First-principles data

gaseous Si(CF3)4 (name: tetrakis(trifluoromethyl)silane) was studied in B2GP-PLYP-D3(BJ)//ωB97X-D3(BJ) (remark: not checked against measurements), where its vertical ionization energy equals 12.90 eV and its anion vertical detachment energy equals 3.33 eV.
gaseous SbH2(SH) (name: dihydrido(sulfanyl)antimony) was studied in PBE0-D3(BJ)//ωB97X-D3(BJ) (remark: not checked against measurements), where its vertical ionization energy equals 9.46 eV, its adiabatic ionization energy equals 8.87 eV, its adiabatic electron affinity equals 0.53 eV and its anion vertical detachment energy equals 1.28 eV.
gaseous AlMe(tBu) (name: (tert-butyl)(methyl)aluminium) was studied in PBE0-D3(BJ)//ωB97X-D3(BJ) (remark: not checked against measurements), where its vertical ionization energy equals 6.77 eV, its vertical electron affinity equals 0.61 eV, its adiabatic electron affinity equals 0.92 eV and its anion vertical detachment energy equals 1.14 eV.
gaseous Hf(CF3)Cl3 (name: trichloro(trifluoromethyl)hafnium) was studied in r2SCAN-D4//ωB97X-D3(BJ) (remark: not checked against measurements), where its vertical ionization energy equals 10.81 eV, its adiabatic ionization energy (the cation is rearranged) equals 9.69 eV, its vertical electron affinity equals 1.01 eV, its adiabatic electron affinity equals 1.53 eV and its anion vertical detachment energy equals 2.47 eV.
Within CCSD(T)//ωB97X-D3(BJ), gaseous GaH(OH2) (name: aquahydridogallium) (remark: not checked against measurements) is found to have a vertical ionization energy of 7.75 eV, an adiabatic ionization energy of 7.41 eV, an adiabatic electron affinity (the anion is in loosely held pieces) of 0.28 eV and an anion vertical detachment energy (the anion is in loosely held pieces) of 0.50 eV.
gaseous InCl(AsH3) (name: (arsine)chloroindium) was studied in PBE0-D3(BJ)//ωB97X-D3(BJ) (remark: not checked against measurements), where its vertical ionization energy equals 8.76 eV, its adiabatic ionization energy equals 8.23 eV, its vertical electron affinity equals 0.38 eV, its adiabatic electron affinity equals 0.50 eV and its anion vertical detachment energy equals 0.59 eV.
Within B2GP-PLYP-D3(BJ)//ωB97X-D3(BJ), gaseous Hf(NH2)3(NMe2) (name: triamido(dimethylamido)hafnium) (remark: not checked against measurements) is found to have a vertical ionization energy of 8.03 eV and an adiabatic ionization energy of 7.21 eV.
gaseous HfCpMe (name: (cyclopentadienyl)(methyl)hafnium) was studied in CCSD(T)//ωB97X-D3(BJ) (remark: not checked against measurements), where its vertical ionization energy equals 6.41 eV, its adiabatic ionization energy equals 6.10 eV, its vertical electron affinity equals 0.53 eV, its adiabatic electron affinity equals 0.57 eV and its anion vertical detachment energy equals 0.56 eV.
Within r2SCAN-D4//ωB97X-D3(BJ), gaseous TiCl2(NH2)2 (name: diamidodichlorotitanium) (remark: not checked against measurements) is found to have a vertical ionization energy of 9.53 eV, an adiabatic ionization energy of 8.86 eV, a vertical electron affinity of 0.53 eV, an adiabatic electron affinity of 1.21 eV and an anion vertical detachment energy of 1.60 eV.
gaseous P(OH)3 (name: trihydroxyphosphine) was studied in B2GP-PLYP-D3(BJ)//ωB97X-D3(BJ) (remark: not checked against measurements), where its vertical ionization energy equals 9.87 eV, its adiabatic ionization energy equals 8.77 eV, its adiabatic electron affinity (the anion is in loosely held pieces) equals 0.16 eV and its anion vertical detachment energy (the anion is in loosely held pieces) equals 0.99 eV.
gaseous OsCp2 (name: bis(cyclopentadienyl)osmium) was studied in ωB97M-V//ωB97X-D3(BJ), where its vertical ionization energy equals 6.90 eV.
Within CCSD(T)//ωB97X-D3(BJ), gaseous PO2H (name: hydridodioxophosphorus) (remark: not checked against measurements) is found to have a vertical ionization energy of 12.91 eV, an adiabatic ionization energy of 12.42 eV, an adiabatic electron affinity of 1.17 eV and an anion vertical detachment energy of 2.14 eV.
Within B2GP-PLYP-D3(BJ)//ωB97X-D3(BJ), gaseous ZrF4(OH2) (name: aquatetrafluorozirconium) (remark: not checked against measurements) is found to have a vertical ionization energy of 14.20 eV, a vertical electron affinity of 0.10 eV, an adiabatic electron affinity (the anion is in loosely held pieces) of 0.31 eV and an anion vertical detachment energy (the anion is in loosely held pieces) of 2.34 eV.
Within B2GP-PLYP-D3(BJ)//ωB97X-D3(BJ), gaseous ReO(OH) (name: hydroxooxorhenium) (remark: not checked against measurements) is found to have a vertical ionization energy of 8.48 eV, an adiabatic ionization energy of 8.41 eV, a vertical electron affinity of 1.49 eV, an adiabatic electron affinity of 1.74 eV and an anion vertical detachment energy of 1.96 eV.
Within PBE0-D3(BJ)//ωB97X-D3(BJ), gaseous SnEtCl3 (name: trichloro(ethyl)tin) (remark: not checked against measurements) is found to have a vertical ionization energy of 10.43 eV, an adiabatic ionization energy of 9.70 eV, a vertical electron affinity of 0.37 eV, an adiabatic electron affinity of 1.79 eV and an anion vertical detachment energy of 3.11 eV.
Within r2SCAN-D4//ωB97X-D3(BJ), gaseous Mo(CO)(PF3) (name: carbonyl(trifluorophosphine)molybdenum) (remark: not checked against measurements; a ground state's spin is unsure) is found to have a vertical ionization energy of 7.65 eV, an adiabatic ionization energy of 7.15 eV, a vertical electron affinity of 1.20 eV and an adiabatic electron affinity of 1.61 eV.